compound	symmetry	case	functional	ionization potential [eV]
orthorhombic NaO (sodium oxide)	#71	(010) slab, 14.5 Å slab	HSE06	4.75